Computed values

When Ni₄ZnCu₃O₁₂ (Im-3, #204) is calculated with r2SCAN+U, the formation energy is -0.82 eV per atom.